Calculated properties

Calculations on BiGaPd2Ti2 (space group I-42d, tetragonal) with r2SCAN yield a computed max. energy gap near E_F of 0.522 eV and a computed ε(lowest unoccupied) − ε(highest occupied) of 0.522 eV.
With HSE06, we obtain for AgAuBi2Cs4 (space group C2/m, monoclinic) a computed energy gap of 1.36 eV.
Calculations on the (110) surface of Ta2RuNiSn2 (space group I-42d) (8.6 Å film) with r2SCAN yield a mean distance to the closest neighbouring atom of 2.519 Å, a separation of the film's two opposite outermost atomic planes of 7.003 Å and a shortest interatomic distance of 2.442 Å.
With PBEsol, we obtain for the point defect Lu(Ti) in Ba2O4Ti (space group P21/c, monoclinic) (substitution level 1/4) a net magnetic moment of the simulation cell (spin only) of 1 μB and a maximum local spin moment of 0.460 μB.
With mBEEF, we obtain for a (001) surface slab of Co2Pt (thickness ≈ 11 Å, Fe substituted for the outermost Co) a work function Φ of 5.07 eV.
Calculations on the point defect Ge(Ga) (site 2 of 4) in Al2Ga4P3Sb3 (space group P3m1, trigonal) (substitution level 1/12) with r2SCAN yield a computed ε(lowest unoccupied) − ε(highest occupied) of 0.000 eV.
With rev-vdW-DF2, we obtain for GaNi2Y (space group R-3m, rhombohedral) (remark: doubtful: it includes the strain energy of another functional's geometry) an E_f of -0.56 eV per atom.
Calculations on C4CrMo2W (space group Imm2, orthorhombic) with r2SCAN yield a V/N of 9.9 Å^3/atom.
With rMS-RPBEl, we obtain for the point defect Sb(Sc) in N2ScZr (space group P4/mmm, tetragonal) (substitution level 1/8) a density of states within about 0.4 eV of the Fermi energy of 0.219 states/eV per atom.
Calculations on the (10-10) surface of PbSe (space group P63/mmc) (7.3 Å film) with HSE06 yield an ionization potential (IP) of 5.14 eV.
With vdW-DF3-opt1, we obtain for CaIn2Ir4Ge4 (space group I-42m) a density of states within about 0.4 eV of the Fermi energy of 0.173 states/eV per atom.
Calculations on SrLaCu2Ga12 (space group I4/mmm) with AM05 yield a computed energy gap of 0.00 eV.
With BEEF-vdW, we obtain for a (1 0 0)-oriented surface of CuOPTh (space group P4/nmm, tetragonal) (film 3.9 angstroms in thickness) an ionization potential (IP) of 4.14 eV.
With HSE06, we obtain for the point defect Pt(Pd) (next to 8 Pd and 4 Ta) in BiPd6Ta (space group P4/mmm, tetragonal) (substitution level 1/24) a density of states within about 0.4 eV of the Fermi energy of 0.437 states/eV per atom.
Calculations on AgAlSe2 (space group P-4m2, tetragonal) with r2SCAN yield a computed max. energy gap near E_F of 1.313 eV and a computed ε(lowest unoccupied) − ε(highest occupied) of 1.313 eV. Measurements on AgAlSe2 (chalcopyrite, I-42d) find a band gap of 2.55 eV.
Calculations on the point defect Hf(Y)[0] in Co4HfY (space group F-43m, cubic) (24-atom cell, chemical potentials of the pure elements) with PBEsol yield a formation energy of -0.93 eV.
Calculations on a neutral O vacancy (2-fold site) in K3Mn2O8 (space group R-3m) (26-atom cell, from the pure elements) with r²SCAN+rVV10 yield a formation energy of 2.59 eV.
With HSE06, we obtain for Mo substituting for V in Cd2InVAs4 (space group I-4) (1 in 4) a substitution energy E_sub of 1.20 eV.
With PBEsol, we obtain for a (10-10)-oriented surface of Al3Ga2Mg3Pd (space group P-62m, hexagonal) (film 17.8 angstroms in thickness) a density of states within about 0.2 eV of the Fermi energy of 0.387 states/eV per atom.
Calculations on an atomically thin sheet of Te6VZr2 (space group C2/m, monoclinic) (1L) with rVV10 yield a work function Φ of 5.15 eV.
With r2SCAN, we obtain for TiMnIrSn (space group F-43m) a hole effective mass (harmonic mean over directions) of 0.360 m0.
With HSE06, we obtain for the point defect Bi(Se) in Cl4Cs2F2Se (space group I4/mmm, tetragonal) (substitution level 1/4) a computed max. energy gap near E_F of 2.361 eV, a computed ε(lowest unoccupied) − ε(highest occupied) of 0.971 eV, a net magnetic moment of the simulation cell (spin only) of 1 μB and a maximum local spin moment of 0.141 μB.
Calculations on the point defect Sn(In) (site 2 of 2) in As3GaIn2 (space group R3, rhombohedral) (substitution level 1/8) with HSE06 (remark: doubtful: it includes the strain energy of another functional's geometry) yield a substitution energy E_sub of 1.25 eV.
With r2SCAN, we obtain for AgCu2Y3 (space group P4/mmm, tetragonal) a density of states within about 0.4 eV of the Fermi energy of 0.638 states/eV per atom, a Hill shear modulus of 32.34 GPa, a polycrystalline Young's modulus (Hill) of 84.63 GPa, an elastic constant C11 of 112.2 GPa, an elastic constant C12 of 52.21 GPa and an elastic constant C13 of 55.05 GPa.
Calculations on MoRu12V3 (space group Imm2, orthorhombic) with PBEsol yield a D_calc of 11.33 g cm⁻³, a mean distance to the closest neighbouring atom of 2.588 Å, a unit-cell edge length a of 5.401 Å, a length of lattice vector b of 8.504 Å, a unit cell dimension c of 9.332 Å and an average distance d_avg from V to the 12 nearest atoms of 2.657 Å.
With optB88-vdW, we obtain for the (100) surface of ScHfIr2 (space group I4/mmm) (6.6 Å film) a density of states within about 0.2 eV of the Fermi energy of 0.602 states/eV per atom.
Calculations on a (11-20) surface slab of CaGa2LaPd4 (film thickness ~9 Å) with vdW-DF-cx yield a density of states within about 0.2 eV of the Fermi energy of 0.558 states/eV per atom.
Calculations on the point defect Cu(Ag) (3-fold site) in Ag4O4STe (space group P213, cubic) (substitution level 1/16) with DD-r²SCANH yield a computed max. energy gap near E_F of 1.992 eV and a computed ε(lowest unoccupied) − ε(highest occupied) of 1.992 eV.
Calculations on a (1 0 1)-oriented surface of Ga5PdRh4 (space group P4/mmm, tetragonal) (film 11.6 angstroms in thickness) with PBEsol yield a density of states within about 0.2 eV of the Fermi energy of 0.479 states/eV per atom.
Calculations on BaFeLaO4 (space group I4mm, tetragonal) with r2SCAN yield a unit-cell edge length a of 3.910 Å, a unit cell dimension c of 13.50 Å, a D_calc of 6.374 g cm⁻³, a mean distance to the closest neighbouring atom of 2.137 Å and a shortest interatomic distance of 1.956 Å.
Calculations on the point defect Ru(Rh) in FeNi2O6Rh (space group R3, rhombohedral) (substitution level 1/4) with r2SCAN (remark: doubtful) yield a unit-cell edge length a of 4.993 Å, a unit cell dimension c of 13.59 Å, an average distance from the dopant site to its 6 nearest neighbors of 1.965 Å and a per-atom volume change ΔV/V_0 of 0.562 %.
With r2SCAN, we obtain for the point defect Te(Be)[0] in Be2STe3Zn2 (space group P-4m2, tetragonal) (32-site supercell) an average outward movement of the atoms coordinating the defect site of 0.486 Å and a largest host-atom relaxation distance of 0.505 Å.